DFT results

[r2SCAN meta-GGA] Ga4 Y1 Zr1 (Immm, orthorhombic): density of states at the Fermi level = 0.31 per eV per atom
[r2SCAN meta-GGA] Al4 Au3 Sn1 Sr2 (P-4m2, tetragonal): volume per atom = 21.9 A^3/atom
[r2SCAN meta-GGA] Mg5Ir2AgIn2 (P4/mbm): n(In 5p) per atom summed over filled states = 2.9, indium 5p band centre (filled states only, Fermi level at zero) = -3.06 eV
[r2SCAN meta-GGA] Ca1 In5 Pd1 (P4/mmm, tetragonal) (remark: metallic, and in good metals electrons carry most of the heat): carrier thermal conductivity at room temperature according to the Wiedemann–Franz law = 54 W/(m K), K/μ = 2.14, longitudinal speed of sound = 3.60 km s⁻¹, transverse speed of sound = 1.93 km s⁻¹, average sound speed v_avg = 2.16 km s⁻¹, θ_Debye = 223 K, minimum lattice contribution to the thermal conductivity = 0.50 W/(m K)
[HSE06 hybrid DFT] Ag2 As1 Li1 O4 (I-4, tetragonal): computed bandgap = 2.33 eV
[r2SCAN meta-GGA] Au1 Ir1 Pt1 Zn3 Zr3 (P-6, hexagonal): mean net atomic charge of Zr from Bader analysis = 1.72 e, mean net atomic charge of Ir from Bader analysis = -2.04 e, mean net atomic charge of Pt from Bader analysis = -1.85 e, mean net atomic charge of Au from Bader analysis = -1.32 e, mean net atomic charge of Zn from Bader analysis = 0.02 e
[r2SCAN+rVV10] C7H7MnN7O (Cc): modulus of the oxygen nuclear quadrupole coupling e²Qq/h = 9.96 MHz, highest nuclear quadrupole resonance frequency of oxygen = 2.98 MHz
[r2SCAN meta-GGA] Bi1 C2 In1 Y4 (P-6m2, hexagonal): EFG tensor eigenvalue Vzz for Bi = -84.0 ×10²¹ V/m², asymmetry parameter η of the Bi EFG tensor = 0.00, modulus of the bismuth nuclear quadrupole coupling e²Qq/h = 857 MHz, highest nuclear quadrupole resonance frequency of bismuth = 143 MHz
[HSE06 hybrid DFT] Au1 O1 S1 Y1 (P2221, orthorhombic): computed minimum vertical gap between the valence and conduction bands = 2.99 eV, computed energy gap including spin-orbit interaction = 2.85 eV, computed lowest direct energy gap with spin–orbit effects = 2.85 eV
[r2SCAN meta-GGA] Ga4 Mg3 Zn2 (C2/m, monoclinic): CIELAB lightness L* = 89, a* (CIELAB colour) = -2, CIELAB b* = -1, C*ab = 2
[r2SCAN meta-GGA] Ir1 Pt3 Sn4 Sr2 (P-4m2, tetragonal): density of states at the Fermi level = 0.50 per eV per atom
[r2SCAN+U+rVV10] Br6 Hf1 Mn1 (P-31c, trigonal): me* = 3.80 mₑ
[r2SCAN+U] Mn1 O6 Ta1 V1 (P-31c, trigonal): effective mass of holes in the a–b plane = 2.6 mₑ, hole effective mass along the c axis = 6.3 mₑ
[r2SCAN meta-GGA] Nb1 O3 Ra1 (Pm-3m, cubic): partial DOS of Ra 6d states at EF per eV and Ra atom = 0.035, partial DOS of Nb 4d states at EF per eV and Nb atom = 1.06, partial DOS of O 2p states at EF per eV and O atom = 0.059
[r2SCAN meta-GGA] Fe1 Mo1 Nb6 (I4/mmm, tetragonal): max. atomic-sphere spin moment ms = 2.14 μ_B
[r2SCAN+rVV10] Cl6 Na1 Y1 Zn1 (P-31c, trigonal): modulus of the chlorine nuclear quadrupole coupling e²Qq/h = 13.3 MHz, highest nuclear quadrupole resonance frequency of chlorine = 7.22 MHz
[r2SCAN meta-GGA] Fe1 Zr4 (I4/m, tetragonal): B0 = 96 GPa
[r2SCAN meta-GGA] Ga1 Ge1 N1 Sr2 (P21/m, monoclinic): elastic stiffness C11 = 109 GPa, elastic stiffness C12 = 26.3 GPa, elastic stiffness C13 = 32.2 GPa, elastic stiffness C22 = 139 GPa, elastic stiffness C23 = 19.6 GPa, elastic stiffness C33 = 87.1 GPa
[r2SCAN+U shifted to the HSE06 gap] Co1 Ga1 O3 (R-3, rhombohedral): direct optical absorption onset E_onset at 1 μm⁻¹ = 4.24 eV, computed E_onset − Eg = 0.12 eV, direct optical absorption onset E_onset at 10 μm⁻¹ = 4.43 eV, absorption coefficient at 589 nm from direct transitions = 0.00 per μm, theoretical maximum power conversion efficiency of a 0.5 μm thick solar cell from direct absorption = 0.0 %
[r2SCAN meta-GGA] Ca2 La2 Ru1 (P4/mmm, tetragonal): B0 = 36 GPa
[r2SCAN meta-GGA] C1 Hf1 Ta1 (P3m1, trigonal): n(Hf 5d) per atom summed over filled states = 2.9, hafnium 5d band centre (filled states only, Fermi level at zero) = -2.41 eV, n(Ta 5d) per atom summed over filled states = 3.8, tantalum 5d band centre (filled states only, Fermi level at zero) = -2.55 eV, n(C 2p) per atom summed over filled states = 3.3, carbon 2p band centre (filled states only, Fermi level at zero) = -3.96 eV
[r2SCAN meta-GGA] Mn1 Sn1 (P6/mmm, hexagonal): worst-axis ρ0λ = 33.4 ×10⁻¹⁶ Ω m²
[r2SCAN meta-GGA] N1 Os2 Zr4 (Fd-3m, cubic): CIELAB lightness L* = 80, a* (CIELAB colour) = -2, CIELAB b* = 4, C*ab = 5
[r2SCAN meta-GGA] Co2 Sc4 Sn5 (P2/m, monoclinic): mean Sc Bader volume = 11.8 Å³, mean Co Bader volume = 19.0 Å³, mean Sn Bader volume = 28.2 Å³